Simulation summary

compound & system & method & remark & result \\
\hline
a-Ga-Zn-O (cation ratio Ga:Zn = 2:1) & Ga atom (bonded to 4 O at 1.81 to 1.87 Å) (the lower in coupling of 2 such), defect-free quenched configuration #7 & DFT-r2SCAN & such values missed their lab check; a learned potential made the glass; the sign means little, as η is near 1 & ⁷¹Ga C_Q 8.4 MHz; asymmetry parameter of the nuclear quadrupole interaction 0.95 \\
bare Co(0001) slab & surface Co atom (bonded to 9 Co, and to C of the adsorbate; level with the adsorbate-free surface's top heavy atom; one of 8 alike) beside the adsorbed product of the step AlMe* → Al* + Me* (earlier: AlMe3 monomer dissociates at its bond to Me, then the fragment gives Me to the face), coverage = 1.19/nm2 & PBEsol ΔSCF on r2SCAN+rVV10 geometries & its lab check passed, but had no case like this; the product may have lower forms; about the mean of a spin-split line & Co 2p3/2 binding energy shift relative to the substrate peak -0.15 eV \\
one Pt adatom on strained W(110) (ε$_{xx}$ = ε$_{yy}$ = +3%) & - & r2SCAN+rVV10 & - & d$_{TS}$(ad–W), shortest, lowest-barrier hop 2.46 Å; h$_{TS}$ of the easiest hop (zero at the clean surface's outermost atom) 1.95 Å; atoms-in-molecules (AIM) charge at the saddle point of the minimum-barrier hop -0.80 e; magnitude of the Hirshfeld atomic spin population N↑ − N↓ of the adatom at the easiest hop's saddle point 0.00 μB \\
(100)-oriented Si$_{0.5}$Ge$_{0.5}$ in the 2×1 dimer reconstruction with one chemisorbed Cl at every dimer atom & O atom (in Cl2MoO2; bonded to Mo) of reacted MoO2Cl2 (turned into Cl3MoO2 (with Cl from the slab, on Si)), coverage = 0.82/nm2 & r2SCAN ΔSCF on r2SCAN+rVV10 geometries & not checked against measurements; one random arrangement of the alloy; other products may be lower; less sure, as electrons probably drifted into a level that the hole pulls down & O 1s binding energy shift relative to O bonded to Mo in gas-phase MoO$_2$Cl$_2$ -1.53 eV; final-state contribution to the O 1s core-level shift relative to O bonded to Mo in gas-phase MoO$_2$Cl$_2$ -2.47 eV \\
Si$_2$H$_6$ adsorbed on Ru(0001) already carrying 5.9 Cl adatoms per square nanometre & cell cross-section 1.02 nm^2 & optB88-vdW//rev-vdW-DF2 & the same calculation in rev-vdW-DF2 missed its lab check on clean surfaces; an adsorbate has partly split; it may split as it lands & ΔE$_{ads}$ (negative for stable adsorption) -2.54 eV \\
(101)-oriented α-cristobalite SiO$_2$ with a single-silanol surface concentration of 4.9 × 10¹⁴ cm⁻² & O atom (in C4H12NO3Si; bonded to O and C; accepting an H bond from O) of the adsorbed product of the step O-SiH2(NEt2)* + O3 → O-SiH2(NEtCHMe-OOOH)* (earlier: SiH2(NEt2)2 binds at O-H and loses NEt2 as HNEt2), coverage = 0.61/nm2 & PBEsol ΔSCF on r2SCAN+rVV10 geometries & its lab check passed, but had no case like this; the product may have lower forms; less sure, as electrons probably drifted into a level that the hole pulls down & BE(O 1s) relative to E$_{vac}$ of the surface prior to adsorption (single-line experimental calibration) 539.06 eV; O 1s binding energy shift relative to the substrate peak 1.12 eV \\
CC(CF3)O adsorbed on Rh(100) & - & optB88-vdW//rev-vdW-DF2 & the same calculation in rev-vdW-DF2 missed its lab check & E$_{form}$ using CH$_4$, H$_2$O, HF and H$_2$ gases as references 4.89 eV \\
gas-phase abstraction Rh(EtCp)(CO)2 + H → Rh(cyclo[C(CHCH3)CHCHCHCH])(CO)2 + H2 & - & ωB97X-D3(BJ) & - & entropy of activation at 298 K and 1 bar (doublet pathway, from separated reactants) -97.9 J/(mol K); zero-point energy of the doublet transition state relative to the separated reactants -6.9 kJ mol⁻¹ \\
orthorhombic (Pca2_1) ZrO$_2$(001) ferroelectric capacitor with Cr(110) electrodes at zero bias & film thickness 8 cation planes, BCC Cr electrodes strained to the film, sharp interfaces, single domain, cubic fluorite reference for P & PBEsol on r2SCAN+rVV10 geometries & not checked against measurements & electric field across the film thickness (negative when opposing the polarisation) -0.8 MV/cm \\
SiH$_2$I$_2$* → SiH$_2$I* + I* step on Si-terminated NbSi$_2$(10-12) at a N(CH$_3$)$_2$ precoverage of 3.9 nm⁻² & cell cross-section 1.53 nm^2 & r2SCAN+rVV10//rev-vdW-DF2 & the same calculation in rev-vdW-DF2 missed its lab check on clean surfaces' barriers; the layer rearranges into a higher form than its reference, and a lower one may exist; only an estimate, as no saddle converged; it binds differently on the clean surface & ΔE$_{TS}$ relative to the clean surface (gas-phase reference for both) 1.91 eV \\
polar orthorhombic (Pca21) Hf0.5Zr0.5O2 with Ga on 3.12% of the cation sites and F on 1.56% of the anion sites & stress-free, one quasi-random Zr16Hf15GaO63F cell & r2SCAN+rVV10 & not checked against measurements & ⟨ε$_∞$⟩ 4.85 \\
otherwise clean Ge(001)-2×1 at ε∥ = −1.5% & reaction SiH3* → SiH2* + H* (decomposition of an adsorbed fragment; the group's H moves to a surface Ge atom that is two bonds from its site, and its Si atom bonds to a surface Ge atom that is two bonds from its site) at the two atoms of one dimer (Ge-SiH3 and Ge-H), periodic surface cell, 2.48 nm² & rev-vdW-DF2//r2SCAN+rVV10 & not checked against measurements; a state with two lone dangling bonds may have a lower, spin-polarized form & net energy change on reaction, ΔE 0.46 eV \\